Simulation summary

the gas-phase reaction Al(C2H5)2Cl → Al(C2H5)Cl + C2H5
functional: a collision-limit estimate on ωB97M(2)//PBE0-D3(BJ) with Lindemann falloff
remark: not checked against measurements
log10 of an upper bound on the rate constant in s⁻¹ (300 °C, in 100 Pa of N2): -9.6

gas-phase reaction MoH2(EtCp)2 → Mo(EtCp)2 + H2
functional: a collision-limit estimate on ωB97M-V//PBE0-D3(BJ) with Lindemann falloff
remark: not checked against measurements; the products need a change of spin
log10 of an upper bound on the rate constant in s⁻¹ (300 °C, in 100 Pa of N2): 6.7

gas-phase reaction SiF3N(CH3)2 → SiF3NCH3 + CH3
functional: a collision-limit estimate on PBE0-D3(BJ) with Lindemann falloff
remark: not checked against measurements
log10 of an upper bound on the rate constant in s⁻¹ (300 °C, in 100 Pa of N2): -13.5

gas-phase reaction Ni(CH2CHCH2)2 → Ni(CH2CHCH2) + CH2CHCH2
functional: a collision-limit estimate on ωB97M(2)//PBE0-D3(BJ) with Lindemann falloff
remark: not checked against measurements; far from the other functionals
log10 of an upper bound on the rate constant in s⁻¹ (300 °C, in 100 Pa of N2): -17.7

the gas-phase reaction SiH3N(C(CH3)(NCH(CH3)2))(CH(CH3)2) → SiH3N(C(CH3)(NCH(CH3)2))(CHCH3) + CH3
functional: a collision-limit estimate on CCSD(T)//PBE0-D3(BJ) with Lindemann falloff
remark: not checked against measurements
log10 of an upper bound on the rate constant in s⁻¹ (300 °C, in 100 Pa of N2): -9.8

gas-phase reaction CH3C(O)NCH2 → CH2NCO + CH3
functional: a collision-limit estimate on ωB97M-V//PBE0-D3(BJ) with Lindemann falloff
remark: not checked against measurements
log10 of an upper bound on the rate constant in s⁻¹ (300 °C, in 100 Pa of N2): -8.4

gas-phase reaction Co(iPr-amd)2 → Co(CH3CH(CH3)NC(CH3)NCHCH3)(iPr-amd) + CH3, iPr-amd: N,N'-diisopropylacetamidinate
functional: a collision-limit estimate on r2SCAN-D4//PBE0-D3(BJ) with Lindemann falloff
remark: not checked against measurements; a ground state's spin is unsure
log10 of an upper bound on the rate constant in s⁻¹ (300 °C, in 100 Pa of N2): -4.1

gas-phase reaction AlCpI2 → AlCp + I2
functional: transition-state theory on CCSD(T)//PBE0-D3(BJ) with Lindemann falloff
remark: the same calculation in ωB97M-V missed its lab check on main-group rates; the saddle lies below the separated products; a bond opens before this saddle, over an unknown barrier
log10 of an upper bound on the rate constant in s⁻¹ (300 °C, in 100 Pa of N2): -13.0